## GeAl [Cmmm]
optB86b-vdW results
formation energy: 0.18 eV/atom

## HfWV2S8 [P2/m]
MACE-MPA-0 (machine-learned potential) results
formation energy: -0.79 eV/atom

## MoCr2ZrN4 [P3m1]
rSCAN results
remark: not the ground state; doubtful: it includes the strain energy of another functional's geometry
formation energy: -0.81 eV/atom

## NiFe3Sb12 [R-3]
DFT-PBE results
formation energy: -0.08 eV/atom

## Bi2AlCuP2 [C2]
DFT-PBEsol results
formation energy: 0.05 eV/atom

## GaInSeTe [R3m]
PBE+D3(BJ) results
formation energy: -0.39 eV/atom

## SnGe9 [R3m]
AM05 results
remark: doubtful: it includes the strain energy of another functional's geometry
formation energy: 0.03 eV/atom

## Sn2Au3Co3 [R3m]
MACE-MPA-0 (machine-learned potential) results
formation energy: 0.15 eV/atom